Q: What does RPBE ΔSCF on r2SCAN+rVV10 geometries give for a surface Ru atom (bonded to H and 9 Ru, and to B of the adsorbate; 1.2 Å below the adsorbate-free surface's top heavy atom) beside intact adsorbed BH3 on Ru(0001), with a quarter layer of O in hcp hollows (2×2) (coverage 0.99 per nm²) (remark: its lab check passed, but had no case like this; at best metastable, as a reacted form is lower)?
A: The Ru 3d5/2 core-level binding energy (CLBE, Fermi-level reference, aligned to one measured peak) is 279.73 eV and the Ru 3d5/2 relative binding energy (substrate line set to zero) is -0.26 eV.

Q: What does RPBE ΔSCF on r2SCAN+rVV10 geometries give for a surface Ru atom (bonded to 6 Al and 4 Ru, and to N of the adsorbate; 0.2 Å above the adsorbate-free surface's top heavy atom; one of 2 alike) beside intact adsorbed Zr(NMe2)4 on clean (110) surface of RuAl (coverage 1.00 per nm²) (remark: its lab check passed, but had no case like this; its calibration, in a metal, may not carry over)?
A: The Ru 3d5/2 core-level binding energy (CLBE, Fermi-level reference, aligned to one measured peak) is 279.00 eV.

Task: estimate the HSE06 ΔSCF on r2SCAN+rVV10 geometries result for a Ru atom (bonded to 4 O) of gaseous ruthenium tetroxide (RuO4) (isolated molecule) (remark: its lab check passed, but lacked some of these elements; its calibration, in a metal, may not carry over; functionals disagree widely; less sure for a transition metal in a compound).
Answer: Ru 3d5/2 core-electron binding energy (CEBE) relative to vacuum after calibration to a single measured line 296.21 eV

Task: estimate the r2SCAN ΔSCF on r2SCAN+rVV10 geometries result for a Ru atom (in C8H10O2Ru; bonded to 6 C, and to W of the surface) of the adsorbed product of the step Ru(dmbd)(CO)3 → Ru(dmbd)(CO)2* + CO* (dmbd = 2,3-dimethylbutadiene) on bare W(110) slab (coverage 0.88 per nm²) (remark: its lab check passed, but had no case like this; its calibration, in a metal, may not carry over; the product may have lower forms; less sure for a transition metal in a compound).
Answer: Ru 3d5/2 core-level binding energy (CLBE, Fermi-level reference, aligned to one measured peak) 279.95 eV

Q: What does PBEsol ΔSCF on r2SCAN+rVV10 geometries give for a Ru atom (in C8H10O2Ru; bonded to 6 C, and to N of the surface) of the adsorbed product of the step Ru(dmbd)(CO)3 → Ru(dmbd)(CO)2* + CO (dmbd = 2,3-dimethylbutadiene) on β-Si$_3$N$_4$(0001) (6.0 NH$_2$/nm², 6.0 NH/nm²) (coverage 0.67 per nm²) (remark: its lab check passed, but had no case like this; its calibration, in a metal, may not carry over; the product may have lower forms; less sure for a transition metal in a compound)?
A: The Ru 3d5/2 BE (vs. E$_{vac}$ of the adsorbate-free surface, one-point calibration to experiment) is 284.81 eV.